DFT results

* m-HfO$_2$(010) with TiN(001) top and bottom electrodes and 7.5 additional O atoms per nm², Hf atom (bonded to 1 F at 2.02 Å and 5 O at 2.02 to 2.19 Å; bonded to the added F; 3.1 Å into the monoclinic HfO2(010) from the electrode's outer plane) at F on O's site (1.6 Å into the monoclinic HfO2(010) from the electrode's outer plane) in a stack: r2SCAN (remark: one small model of the interface) ground-state Bader charge of Hf 2.73 e, number of screening electrons drawn onto the core-hole atom in states within roughly 1 eV of the Fermi energy 0.24
* hydroxylated monoclinic HfO2(-111), with 2.3 terminal OH and 2.3 bridging OH per nm², surface Hf atom (bonded to 7 O; 2.2 Å below the surface's top heavy atom; one of 3 alike): r2SCAN on r2SCAN+rVV10 geometries ground-state Bader charge of Hf 2.65 e, Hf Bader charge (core-hole state, incl. hole charge) 2.79 e